Computed values

Calculations on the reaction Ti(Cp)* → Ti* + (Cp)* on Si/Ti-terminated C54-TiSi2(131) (axes a < b < c) with optB88-vdW//rev-vdW-DF2 (remark: the same calculation in rev-vdW-DF2 missed its lab check; a much lower path may exist) yield an activation barrier relative to the adsorbed reactant of 1.67 eV.
Calculations on a Ga atom (neighbours O at 1.81, 1.82, 1.83 and 1.87 Å; nearest metal In at 2.97 Å; 3.51 Å from the defect) at interstitial H (charge 0; as H on metal; nearest metals Zn at 1.7 Å, Ga at 2.1 Å, Zn at 2.8 Å, Ga at 3.2 Å and In at 3.4 Å) in a-InGaZnO4 model prepared by cooling at 3 K/ps with HSE06 on r2SCAN geometries (remark: a learned potential made the glass; this method's Ga and In couplings were 30 to 70% too small in two measured radicals; the isotropic part lacks core polarization; this form is never the stable one in HSE06) yield a Ga-69 isotropic HFCC of -13.6 MHz, a principal hyperfine parameter A_ii(⁶⁹Ga), smallest by absolute value of -9.3 MHz, a principal ⁶⁹Ga hyperfine coupling constant of intermediate magnitude of -15.5 MHz and a ⁶⁹Ga hyperfine coupling A_zz (largest-magnitude principal value) of -16.0 MHz.
As measured, BaHg (Pm-3m) has a = 4.133 Å (CsCl type). With RPBE, we obtain for BaHg (Pm-3m) a unit cell dimension a of 4.296 angstrom.
Calculations on cleavage of hydrogen from surface-bound CH3NH, with CH2NH and H both staying adsorbed, on θ-CuAl2(001) terminated by aluminum with optB88-vdW//rev-vdW-DF2 (remark: not checked against measurements) yield a reaction energy with each species adsorbed separately of -0.05 eV.
Calculations on an H that isn't a hydroxyl's at an O vacancy holding two H (charge +1; with a neutral H atom or a hole on O) in amorphous In-Zn oxide (In:Zn = 1:3) with HSE06 on r2SCAN geometries (remark: a learned potential made the glass; such forms are almost never the stable ones; some sites aren't minima in HSE06; some sites ionize in HSE06) yield an average isotropic ¹H hyperfine coupling constant over 8 sites of 383 MHz, a ¹H isotropic hyperfine coupling a_iso (lowest of 8 sites) of 12 MHz, an isotropic ¹H HFCC (max. of 8 sites) of 777 MHz and a site-to-site variation in the isotropic ¹H hyperfine coupling (1σ, 8 sites) of 301 MHz.
Calculations on the etch step (*N)2(*NH)TiF + H2O(g) → (*N)2TiF(OH)···*NH2 (H2O adding across the Ti-N back bond (to *NH); Ti in place of the reacting Si atom) on β-Si3N4(0001) with 6.0 NH2 and 6.0 NH per nm² (1.50 nm² cell) with transition-state theory on RPBE//r2SCAN+rVV10 (remark: r2SCAN+rVV10 missed its lab check on barriers) yield a log₁₀[r(1 Torr, 25 °C)/s⁻¹] for reaction from the gas phase (r per free site) of -13.5, a log₁₀[r(1 Torr, 250 °C)/s⁻¹] for reaction from the gas phase (r per free site) of -7.0, a log₁₀[r(1 Torr, 600 °C)/s⁻¹] for reaction from the gas phase (r per free site) of -3.5, a log₁₀[k(25 °C)/s⁻¹] for reaction from the adsorbed complex of -6.9 and a log₁₀[k(250 °C)/s⁻¹] for reaction from the adsorbed complex of 0.9.
Calculations on adsorbed CH3CH(CH3)CH3 on Al-terminated Al3Ta(110) with rev-vdW-DF2 yield a d(C–C) in the adsorbate of 1.53 angstrom.
Calculations on the reaction Ti(CH3CH(CH3)O)* → Ti(CH3C(CH3)O)* + H* on Al-terminated γ-TiAl(110) with rev-vdW-DF2 (remark: this method missed its lab check; the barrier may be too low, as DFT didn't follow the whole path) yield an activation barrier relative to the adsorbed reactant of 0.77 eV.
Calculations on the gas-phase ion-pair formation e⁻ + MoCpH(CO) → MoH(CO)⁺ + Cp⁻ + e⁻ with r2SCAN-D4//ωB97X-D3(BJ) (remark: not checked against measurements) yield a thermodynamic threshold energy at 0 K of 9.33 eV.
With DFT (PBEsol), we obtain for polar orthorhombic ZrO2 (space group 29) with cation-site Mg at 3.12% and compensating O vacancies on 1.56% of the O sublattice ((001) film at +3% biaxial strain, one quasi-random Zr31MgO63 cell) (remark: not checked against measurements) a mean strain-clamped static permittivity, electronic plus ionic of 30.5, a κ along the surface normal of the film (static, fixed strain) of 31.7, a one third of the trace of the optical dielectric tensor of 5.40, a low-frequency dielectric constant along [100], the long axis, at constant strain of 23.5, a static dielectric constant along b at fixed strain of 36.2 and a polar-axis (c) static dielectric constant, strain-clamped of 31.7.
Calculations on gaseous MoHF2 (name: difluorohydridomolybdenum) with ωB97M-V//ωB97X-D3(BJ) yield a ground state multiplicity M of 4.
With transition-state theory on HSE06-D3(BJ)//r2SCAN+rVV10, we obtain for the reaction O-H* + HfCp2Cl2 → O-Hf(C5H5)Cl2* + CpH (HfCp2Cl2 = dichlorobis(cyclopentadienyl)hafnium) at a full inhibitor layer of acetylacetone (enol) (bound by Hacac + OH* → C5H7O2* + H2O; 3.3 per nm²), less one molecule per cell, on a-HfO2 slab with 6.7 surface OH per nm² (1.19 nm² cell, gas at 10 Pa) (remark: not checked against measurements; from a constrained structure, not a true saddle; one patch of a glass that a learned potential made; with estimated vibrations) a decadic logarithm of the rate coefficient in s⁻¹ for reaction out of the adsorbed state at 250 °C of -13.7.
With LC-ωPBE-D3(BJ)/SMD//B3LYP-D4, we obtain for silicon–carbon bond rupture by OH⁻ together with N(CH3)4⁺ in water for the SiF3–CH3 cluster representing a low-k organosilicate (3 further explicit waters, etchant at 1 mol/L, its parts already together, associative path) (remark: this method missed its lab check; the change with temperature is unreliable) a decadic logarithm of the Eyring–Polanyi rate per bond in s⁻¹ at 80 °C with the pre-formed etchant complex at 1 mol dm⁻³ of -9.1.
Calculations on Y_Hf at the 180° domain wall on (100) in polar orthorhombic Hf0.5Zr0.5O2 (space group Pca2_1) (with the tetragonal pattern reversed and the polar layers in register, cations ordered in planes that alternate along c, charge -1, defect at (0, 0, 0) of the non-polar parent's cell, one defect per 51 Å² of wall, wall moving with oxygen crossing the cation plane) with LDA on r2SCAN+rVV10 geometries (remark: not checked against measurements) yield a total barrier to moving the same area of domain wall with no defect present of 0.138 eV.
With rev-vdW-DF2, we obtain for Al(CH3)2_ads on ruthenium (10-15) (remark: this method missed its lab check; some starts fell apart, so it may be short-lived) a formation energy, ΔE_form, using solid Al, CH4 gas and H2 gas as references of -1.41 eV.
Calculations on the gas-phase reaction CH2I2 → CH2I + I with a collision-limit estimate on CCSD(T)//PBE0-D3(BJ) (remark: not checked against measurements) yield an upper bound on log10(k∞/s⁻¹) at 200 °C of -6.4, an upper bound on log10(k∞/s⁻¹) at 300 °C of -2.3 and an upper bound on log10(k∞/s⁻¹) at 400 °C of 0.5.
With RPBE at r2SCAN's lattice, we obtain for C_O-C_O in alpha-aluminum(III) oxide (charge -1, C1 symmetry) a C–C bond length at the defect of 1.604 angstrom.
With RPBE//r2SCAN+rVV10, we obtain for an inhibitor layer of imidazole (bound by imidazole → C3H3N2* + ½ H2) on bare Cu(111) (1.48 nm² cell) (remark: r2SCAN+rVV10 missed its lab check on layers' densities and losses) a differential adsorption reaction energy per molecule, 0 → 0.7 molecules/nm² (negative = exothermic) of 0.42 eV, a differential adsorption reaction energy per molecule, 0.7 → 1.3 molecules/nm² (negative = exothermic) of 0.58 eV, a differential adsorption reaction energy per molecule, 1.3 → 2 molecules/nm² (negative = exothermic) of 0.71 eV, a differential adsorption reaction energy per molecule, 2 → 2.7 molecules/nm² (negative = exothermic) of 0.81 eV, a differential adsorption reaction energy per molecule, 2.7 → 3.4 molecules/nm² (negative = exothermic) of 0.50 eV and a differential adsorption reaction energy per molecule, 3.4 → 4 molecules/nm² (negative = exothermic) of 0.97 eV.
With HSE06-D3(BJ)//r2SCAN+rVV10 with a ωB97M-V cluster correction, we obtain for the etch step (*O)3Si(NH2) + HCl(g) → (*O)3SiCl + NH3(g) (HCl replacing NH2) on hydroxylated (101) face of α-cristobalite (SiO2) bearing 4.9 Q³ silanols per nm² (1.63 nm² cell) (remark: not checked against measurements) an E(separated products) − E(separated reactants) of -0.19 eV, a ΔE (separated reactants → adsorbed products) of -0.40 eV and a desorption energy of the gas-phase product of 0.21 eV.
With binary-encounter-Bethe (BEB) theory on Hartree-Fock orbitals with an ωB97M-V threshold, we obtain for gaseous GaHI (name: hydridoiodogallium) (remark: not checked against measurements) a maximum total electron ionization cross section σ_max of 9.11 Å² and a peak position of the electron-impact ionization cross section of 56 eV.
Calculations on an O vacancy (charge +1; the missing O was bonded to 1 In and 2 Ga; nearest metals Ga at 2.0 Å, In at 2.1 Å, Ga at 2.6 Å, Ga at 2.9 Å and In at 3.6 Å) in a-InGaO (In:Ga = 2:1) with DFT (r2SCAN) (remark: not checked against measurements; a learned potential made the glass; the structure isn't a minimum in HSE06; it may ionize in a larger cell; this form is never the stable one in HSE06) yield a square root of the second central moment of the full EPR spectrum due to In, Ga and H hyperfine interactions of 233.3 mT, an RMS field spread σ_B of the whole In, Ga and H EPR hyperfine pattern about its center of gravity (largest single-nucleus contribution excluded) of 71.8 mT and an effective fraction of the ~180-atom cell over which the spin is delocalised (participation ratio) of 0.100.
Calculations on the gas-phase dissociative ionization e⁻ + PEt → P⁺ + C2H5 + 2 e⁻ with r2SCAN-D4//ωB97X-D3(BJ) (remark: not checked against measurements) yield a thermodynamic threshold energy at 0 K of 13.13 eV.
With transition-state theory on ωB97M-V//PBE0-D3(BJ), we obtain for the gas-phase reaction GaMe2Cl + NH3 → GaMeCl(NH2) + CH4 (remark: not checked against measurements; the barrier from the reactants' complex may be much higher) a log10 of the pseudo-first-order rate constant in s⁻¹ at 100 Pa of co-reactant and 200 °C of -7.0, a log10 of the pseudo-first-order rate constant in s⁻¹ at 100 Pa of co-reactant and 300 °C of -5.3 and a log10 of the pseudo-first-order rate constant in s⁻¹ at 100 Pa of co-reactant and 400 °C of -4.0.
With HISS, we obtain for Pt on Si's site in zinc-blende SiGe (F-43m) (an ordered alloy, net spin 1 μB at charge +1 and 2 μB at charge 0) (remark: the same atoms are lower as another defect; the spin is unsure) a ΔQ in the one-dimensional configuration coordinate diagram (+1/0) of 2.41 amu^½ Å and a max. atomic displacement, +1/0 of 0.10 angstrom.
With r2SCAN+rVV10 + spin-orbit coupling, we obtain for C on S's site in free-standing monolayer GeS (puckered) (remark: an unsure charge correction; such values missed their lab check) a (2+/+) charge transition level above the VBM of -0.96 eV, a (2+/+) charge transition level below the CBM of 2.92 eV and a charge-state transition energy E(+2/+1) on the absolute vacuum scale of -6.30 eV.
With DFT (r2SCAN), we obtain for Al-site Cl in Os2Al3 (I4/mmm, No. 139) (crystallographic Al site with multiplicity 4 and Wyckoff letter e) a ΔV_rel, 245-site supercell of 2.2 Å^3, a minimum interatomic distance between the defect atom and Os of 2.35 angstrom, an off-center displacement of the Cl defect atom of 0.24 angstrom and a QTAIM charge of the Cl defect atom of -0.68 e.
With optB88-vdW//PBE0-D3(BJ), we obtain for the gas-phase reaction Sc(MeCp)3 → Sc(MeCp)2 + MeCp (remark: not checked against measurements) a reaction enthalpy at 298 K of 285.9 kJ/mol.
With RPBE//r2SCAN+rVV10, we obtain for the ligand transfer F* + Sn(acac)2 → acac* + SnF(acac), which hands acac to a top La atom (originally bonded to 9 F) on LaF3(0001) (1.33 nm² cell) (remark: not checked against measurements; the ligand ends on another atom) an E_rxn, isolated reactants to isolated products of 0.18 eV and an E_des of the gaseous product of -0.52 eV.
With rev-vdW-DF2, we obtain for a single Cr adatom on bare θ-TaN(0001), ending in Ta (remark: the same calculation in r2SCAN+rVV10 missed its lab check on barriers) an activation energy for adatom hopping along the easiest direction of 0.119 eV.
Calculations on the Zr_Co defect in epsilon-cobalt monosilicide with RPBE (remark: not checked against measurements) yield a defect relaxation volume of 17.9 Å^3, a local magnetic moment on the solute atom of 0.0 Bohr magnetons, a change in total magnetic moment due to the defect of 0.0 Bohr magnetons, a slope of the defect formation energy versus biaxial strain in the (001) plane (tensile positive) of -279 meV/% and a formation energy change per unit tensile strain under [100] uniaxial stress of -100 meV/%.
Calculations on gaseous MoF4Cl (name: chlorotetrafluoromolybdenum) with CCSD(T)//ωB97X-D3(BJ) (remark: not checked against measurements; a large triples correction) yield a first vertical ionization energy of 10.02 eV.
With r2SCAN ΔSCF on r2SCAN+rVV10 geometries, we obtain for a Sn atom (bonded to Ni of the surface) of intact adsorbed SnCl4 on clean NiAl(110) (coverage 1.08 per nm²) (remark: its lab check passed, but had no case like this; partly dissociated, with a bond stretched by over 18%; its calibration, in a metal, may not carry over; at best metastable, as a reacted form is lower) a Sn 3d5/2 binding energy (referenced to the Fermi level, calibrated to one measured line) of 485.66 eV.